Calculated properties

1. orthorhombic Sb2Se3, Se-site S, Wyckoff position 4c, coordinated by 3 Sb at an average distance of 2.76 Å, most favourable growth conditions, Δμ_S = -0.53 eV and Δμ_Se = -0.48 eV relative to the elemental phases: r2SCAN+rVV10 with HSE06 band edges (remark: not checked against measurements) formation energy with Fermi level at valence band top (charge +2) -0.01 eV, formation energy with Fermi level at valence band top (charge 0) 0.04 eV, formation energy with Fermi level in mid gap 0.04 eV